Calculated properties

## 3C-GaP, O_P–N_P pair, charge +1, Cs symmetry, local vibrational mode: the 3rd highest of 6, shared by the defect's N and O
PBEsol at r2SCAN's lattice results
harmonic vibrational frequency (64-site supercell, single k-point): 427 1/cm

## Si(OH)3-NHSiH3 + H3PO4 reaction in water (Si–N bond breaking, silicon nitride cluster model), 4 additional explicit water molecules, 1 M etchant, associative mechanism
PBE0-D3(BJ)/SMD//B3LYP-D4 results
remark: this method missed its lab check
Gibbs free energy of the reactant complex relative to the separated reactants at 25 °C: 16.0 kJ mol⁻¹
first transition-state free energy referenced to the reactants at infinite separation (silicon–oxygen bond formation, 25 °C): 39.7 kJ mol⁻¹
ΔG of the adduct intermediate with respect to the separate reactants at 25 °C: 7.0 kJ mol⁻¹
ΔG of TS2 vs. separated reactants (Si–N cleavage, 25 °C): 20.6 kJ mol⁻¹
Gibbs free energy of the product complex relative to the separated reactants at 25 °C: -40.1 kJ mol⁻¹

## the reaction Al(CH3)2I* → Al(CH3)I* + CH3* on Al/Cu-terminated η2-CuAl(001) (axes b < c < a)
r2SCAN+rVV10//rev-vdW-DF2 results
remark: the same calculation in rev-vdW-DF2 missed its lab check
E_TS − E_IS, with the adsorbed reactant as initial state: 0.28 eV
transition-state energy relative to the gas-phase reactant: -1.62 eV

## dissociation of adsorbed SiF2I2 into adsorbed SiF2I and I on the Si/Ti-terminated Ti5Si3(0001) surface
harmonic transition-state theory on optB88-vdW//rev-vdW-DF2 results
remark: the same calculation in rev-vdW-DF2 missed its lab check on barriers; the program warned about an electronic state; an adsorbate has partly split; it probably has a faster way to split
log10 k_fwd (s⁻¹) at 200 °C: 11.2
log10 k_fwd (s⁻¹) at 300 °C: 11.5
log10 k_fwd (s⁻¹) at 400 °C: 11.7

## amorphous InGaZnO4 with a surface OH density of 6.9 nm⁻², reaction O-H* + ZnMe2 → O-ZnMe* + CH4 (first ligand exchange), computational cell spanning 1.16 nm^2
transition-state theory on HSE06-D3(BJ)//r2SCAN+rVV10 results
remark: r2SCAN+rVV10 missed its lab check on barriers; one patch of a glass that a learned potential made
log10 of the reaction rate per free site (s⁻¹) from the gas phase at 1 Torr and 300 °C: 4.4
log10 of the reaction rate per free site (s⁻¹) from the gas phase at 1 Torr and 400 °C: 3.9
log10 of the first-order rate constant in s⁻¹ for barrier crossing from the adsorbed state at 100 °C: 5.5
log10 of the first-order rate constant in s⁻¹ for barrier crossing from the adsorbed state at 200 °C: 7.0
log10 of the first-order rate constant in s⁻¹ for barrier crossing from the adsorbed state at 300 °C: 8.0
log10 of the first-order rate constant in s⁻¹ for barrier crossing from the adsorbed state at 400 °C: 8.7

## titanium nitride (Ti2N) [#136], P_i, P kicks out one N and occupies its site, PH3 and H2 partial pressures of 1 bar each, neglecting compound formation
r2SCAN+rVV10 on rescaled r2SCAN geometries results
remark: not checked against measurements; the lowest interstitial has a host atom off its site, which may take a high barrier to reach; in the undisturbed crystal it would dissolve less, bind to vacancies more strongly and perhaps move faster; beyond the dilute limit, so only a formal value
log₁₀ solubility of P (P/host atomic ratio) at 800 °C: -0.9

## gas-phase dissociative ionization e⁻ + MnCp(CO)(N2) → Mn(CO)(N2) + Cp⁺ + 2 e⁻
PBE0-D3(BJ)//ωB97X-D3(BJ) results
remark: not checked against measurements; a ground state's spin is unsure
0 K thermochemical threshold energy: 11.46 eV

## solid Cr(C8H13O3)3 (C8H13O3 has SMILES CC([O-])=CC(=O)OC(C)(C)C), P21/c molecular solid, 4 f.u. in each primitive cell, hypothetical packing borrowed from the analogous iron compound
r2SCAN-D4//rev-vdW-DF2 results
remark: the same calculation in rev-vdW-DF2 missed its lab check on differences between like compounds
static-lattice sublimation energy: 144.6 kJ mol⁻¹
ΔH_sub(298 K) estimated as ΔE_static − 2RT: 139.7 kJ mol⁻¹
dispersion component (D4) of the static energy of sublimation: 105.9 kJ mol⁻¹

## the aqueous cleavage of the Ge-O bond of Ge(OGeH3)2(OH)-OGeH3 (a cluster model of GeO2) by acid hydrolysis with H3O⁺, 3 further explicit waters, etchant at 1 mol/L, associative path
ωB97M-V/SMD//B3LYP-D4 results
remark: this method missed its lab check; probably too high, as the hydronium must stay beside the bond
effective activation Gibbs energy at 25 °C (maximum rise above the lowest preceding minimum, reactants included): 45.0 kJ mol⁻¹
log10 of the Eyring rate constant per bond (s⁻¹) at 25 °C and 1 M etchant: 4.9
common logarithm of the per-bond second-order rate constant k_2 in L mol⁻¹ s⁻¹ (Eyring theory, 25 °C, infinite dilution): 4.9

## zinc-blende GaAs, Ga_As–B_Ga pair, charge +1, spin 1/2, about Cs symmetry, nucleus: Ga with 4 As at 2.45 to 2.48 Å, 6.08 Å from the atom with the most spin, mean of 2 alike
r2SCAN on HSE06 geometries results
remark: probably depends on the cell's size
spin density integrated over the atom's Voronoi cell: 0.014 electrons

## amorphous In-Zn mixed oxide with a molar In-to-Zn ratio of 5:1, O atom (bonded to 4 In; 1.79 Å from the defect) at an O vacancy (charge +2; the missing O was bonded to 3 In; nearest metals In at 2.1 Å, In at 2.1 Å, In at 2.7 Å, Zn at 3.0 Å and In at 3.8 Å)
HSE06 on r2SCAN geometries results
remark: such values missed their lab check; a learned potential made the glass
nuclear quadrupole coupling constant C_Q of ¹⁷O: 4.16 MHz

## F migration along the Σ9 (114)[1-10] symmetric tilt GB of bcc W
DFT-r2SCAN results
remark: this method missed its lab check
E_m of interstitial F along [1-10]: 0.92 eV
E_m of interstitial F along [22-1]: 3.88 eV

## polar orthorhombic (Pca21) Hf0.5Zr0.5O2 with Mg on 6.25% of the cation sites and compensating vacancies on 3.12% of the O sites, (111)-oriented film, ε = -2% (biaxial), one Hf15Zr15Mg2O62 special quasirandom structure, monodomain, x1 along the long cell axis, x3 along P referenced to fluorite
DFT-PBEsol results
remark: not checked against measurements
elastic stiffness C44: 73 GPa
elastic stiffness C55: 78 GPa
elastic stiffness C66: 95 GPa

## Ni2Si [Pnma], Al on Ni's site, the lowest of the inequivalent sites
RPBE on r2SCAN geometries results
remark: not checked against measurements
defect formation energy of dissolved Al, chemical potentials fixed by bulk Al and bulk Ni: 0.80 eV

## α-quartz SiO2 [P3221], interstitial B, net spin 1 μB at charge 0 and 0 μB at charge -1, in a metastable form at charge 0
HISS results
remark: one charge is never the lowest (negative U); other motions may carry the capture; one vibration describes it poorly; such barriers missed their lab check, and real ones can be far lower
Marcus barrier height for electron trapping at the defect with charge 0: 0.56 eV

## amorphous Si3N4 with 4.3 NH2 and 4.3 NH per nm², etch step (*N)SiF3 + HF(g) + H2O(g) → *NH + H2O(g) + SiF4(g) (HF breaking the last Si-N back bond, with H2O as the proton's relay; once the site has reacted with 2 HF), at the Si that starts bonded to F at 1.58, F at 1.58, F at 1.58 and N at 1.67 Å, whose 1.67 Å bond breaks, 1.16 nm² cell
rev-vdW-DF2//r2SCAN+rVV10 results
remark: not checked against measurements; a proton is already shared or passed in the adsorbed state; one patch of a glass that a learned potential made; one site of one small amorphous model; the surface is metastable, as it has a lower form
energy of co-adsorption of both molecules prior to reaction (exothermic negative): -1.36 eV

## amorphous Al2O3 with 7.2 OH groups/nm², O atom (bonded to C, and to Al of the surface; accepting an H bond from O) of intact adsorbed 2,2,6,6-tetramethyl-3,5-heptanedione (enol), at a coverage of 0.45/nm²
HSE06 ΔSCF on r2SCAN+rVV10 geometries results
remark: its lab check passed, but had no case like this; one small patch, and a learned potential made the glass; the surface is metastable, as it has a lower form
BE(O 1s) relative to E_vac of the surface prior to adsorption (single-line experimental calibration): 537.53 eV
ΔE_B(O 1s) relative to the substrate line: 1.54 eV

## hafnium zirconium oxide (HfZrO4) [#7], Ti_Hf–La_Hf pair, polar orthorhombic phase, Hf and Zr in alternate (001) planes, charge 0, spin 1/2, about C1 symmetry, nucleus: La with 8 O at 2.21 to 3.00 Å, part of the defect, 4.7 Å from the atom with the most spin
PBEsol on HSE06 geometries results
remark: a lower, rearranged state exists
spin density integrated over the atom's Voronoi cell: 0.008 electrons

## a Si vacancy near the interface of nitrided SiO2 on the polar faces of 4H-SiC, 3.2 Å into the 4H-SiC from interface 1, the Si face, (0001), of 4H-SiC against nitrided SiO2
DFT-r2SCAN results
remark: one site in one model; the defect moves or rebonds away from this site; its rebonding leaves an atom further out short of a bond; a broken-symmetry spin state; the same calculation in HSE06 missed its lab check
E_t − E_v (+1/0), 4H-SiC: 1.41 eV

## otherwise clean GaN(11-20), reaction N2H4(g) + H* → N2H3* + H2(g) (exchange with a surface group; the molecule's H atom bonds to the surface group's H atom, and the rest of the molecule stays on the surface) at a surface Ga atom, 1.14 nm² cell
rev-vdW-DF2//r2SCAN+rVV10 results
remark: not checked against measurements
reactant E_ad (negative for exothermic adsorption): -1.88 eV
net energy change from isolated reactants to isolated products: -0.68 eV
ΔE_rxn from separated reactants to products still adsorbed on the surface: -0.80 eV
volatile by-product desorption energy: 0.11 eV

## the gas-phase ligand exchange WH2Br3 + AlH3 → WH3Br2 + AlH2Br
ωB97X-D3(BJ) results
length of the newly formed W–H bond in the first product: 1.68 angstrom
W–H Mayer bond order in the first product (new bond): 0.96
charge on W in the first product from Hirshfeld population analysis: 0.35 e
newly formed Al–Br bond distance in product 2: 2.25 angstrom
Mayer bond index for the Al-Br bond formed in the second product: 1.18
Hirshfeld charge of the aluminum atom in the second product: 0.49 e

## zinc-blende GaSb, Y_Ga, zero net charge, vacancy-interstitial-type complex with yttrium off-center, concentration 1x10^20 cm^-3
PBEsol (partly with r2SCAN force constants) + T-matrix and Boltzmann transport results
remark: the same calculation in r2SCAN missed its lab check; from a small supercell, whose images affect the defect strongly; the host's gap nearly or wholly closes in this functional
⟨τ_ph-def⁻¹⟩ at 0.5 THz: 0.47 ns⁻¹
⟨τ_ph-def⁻¹⟩ at 1 THz: 51 ns⁻¹
⟨τ_ph-def⁻¹⟩ at 1.5 THz: 86 ns⁻¹
⟨τ_ph-def⁻¹⟩ at 2 THz: 130 ns⁻¹
⟨τ_ph-def⁻¹⟩ at 3 THz: 180 ns⁻¹

## gaseous PF2Cl, name: chlorodifluorophosphine
binary-encounter-Bethe (BEB) theory on G0W0 levels//ωB97X-D3(BJ) results
remark: not checked against measurements
electron energy at the ionization cross section maximum: 88 eV

## antiferrodistortive SrTiO3, Os_Ti, charge 0, spin 1, about C1 symmetry, nucleus: O with 1 Ti at 1.93 Å, 1 Os at 1.99 Å and 3 Sr at 2.67 to 2.81 Å, 1.99 Å from the atom with the most spin
PBEsol on HSE06 geometries results
remark: some of the distortion may be the host's own
isotropic part of the ¹⁷O hyperfine tensor: 0.01 MHz
uniaxial hyperfine constant b of the oxygen-17 nucleus (A∥ = a + 2b): -3.65 MHz
¹⁷O quadrupolar coupling constant C_Q: -3.54 MHz
spin density integrated over the atom's Voronoi cell: 0.064 electrons

## reaction Co(acac)2(g) + 2 SiH3CH3(g) → CoSi2(s) + 2 CH3CCH(g) + C2H4(g) + 2 HCHO(g) + 2 CO(g) + 5 H2(g), acac: acetylacetonate
RPBE//rev-vdW-DF2 results
remark: this method missed its lab check, putting depositions too far uphill
reaction energy from total electronic energies: 7.58 eV
Gibbs free energy of reaction at 200 °C and 1 bar partial pressure of each gas: 0.46 eV
Gibbs free energy of reaction at 300 °C and 1 bar partial pressure of each gas: -0.80 eV
Gibbs free energy of reaction at 400 °C and 1 bar partial pressure of each gas: -2.07 eV

## hafnon (HfSiO4), Gd_Hf
DFT-r2SCAN results
number of unpaired electrons outside 4f shells in charge state 0: 1
number of unpaired electrons outside 4f shells in charge state -1: 0.0

## amorphous In-Zn mixed oxide with a molar In-to-Zn ratio of 1:5, O atom (bonded to 2 In and 2 Zn; 2.91 Å from the defect) at interstitial H (charge +1; as a hydroxyl; nearest metals Zn at 2.2 Å, Zn at 2.4 Å, Zn at 2.6 Å, Zn at 2.7 Å and In at 2.8 Å)
DFT-r2SCAN results
remark: such values missed their lab check; a learned potential made the glass; the sign means little, as η is near 1
nuclear quadrupole coupling constant C_Q of ¹⁷O: -1.63 MHz
asymmetry η_Q of the quadrupole coupling tensor: 0.90

## bare Ir(111), C atom (in C14H17Ru; bonded to C and Ru, and to 3 Ir of the surface) of reacted Ru(EtCp)2 (split into C14H17Ru (on Ir) and H (on Ir)), coverage 0.98 per nm²
PBEsol ΔSCF on r2SCAN+rVV10 geometries results
remark: not checked against measurements; other products may be lower
core-level C 1s binding-energy shift (relative to C bonded to H, 2 C and Ru in gaseous Ru(EtCp)2, the higher in binding energy of 2 such, after adding the adsorbate-free surface's work function): 0.09 eV

## cassiterite (SnO2), Mn_Sn, neutral charge state, spin moment 3 μ_B, orientationally averaged
PBEsol (partly with r2SCAN force constants) + T-matrix and Boltzmann transport results
remark: the same calculation in r2SCAN missed its lab check; leaves out scattering by the defect's spin or reorientation
κ_L at 300 K with 1 × 10¹⁷ defects/cm³: 38.4 W/mK
k_L (300 K, defect conc. 1e18 cm⁻³): 38.3 W/mK
κ_lat(300 K) at a defect concentration of 1×10¹⁹ cm⁻³: 37.7 W/mK
κ_ph (T = 300 K, N_def = 1 × 10²⁰ cm⁻³): 33.2 W/mK
lattice thermal conductivity at 300 K for a defect concentration of 1 × 10²¹ cm⁻³: 20.2 W/mK

## WCl5 adsorbed on Si(111), with one Cl on each top Si atom, coverage 0.87 per nm², intact
r2SCAN+rVV10 results
adsorbate charge state from Bader charge analysis (net charge, electron gain negative): 0.00 e
ΔE_vac on adsorption: 0.12 eV
magnitude of the net Hirshfeld spin moment on the adsorbate: 0.98 μB

## amorphous In-Ga mixed oxide with a molar In-to-Ga ratio of 2:1, O atom (bonded to 2 In and 1 Ga; 3.69 Å from the defect) at interstitial H (charge +1; as a hydroxyl; nearest metals In at 2.4 Å, In at 2.4 Å, In at 3.0 Å, Ga at 3.1 Å and Ga at 3.1 Å)
DFT-r2SCAN results
remark: not checked against measurements; a learned potential made the glass; without the cell's charged background, about 0.2 eV higher per unit of positive charge; with the core hole its sign may differ
O 1s binding energy shift in the initial-state approximation, relative to the O mean in the pristine film: -0.02 eV
O 1s binding energy shift in the initial-state approximation, relative to the same atom without the defect: 0.03 eV

## (001)-oriented monoclinic HfO2 after surface hydroxylation (7.6 × 10¹⁴ OH/cm² in bridging sites), F atom (bonded to Hf of the surface) of reacted ClF3 (split into ClF2 (on Hf and O) and F (on Hf)), at a coverage of 0.95/nm²
HSE06 ΔSCF on r2SCAN+rVV10 geometries results
remark: not checked against measurements; other products may be lower
core-level F 1s binding-energy shift relative to F bonded to Cl in gaseous ClF3, a mean over 3 such atoms: -4.52 eV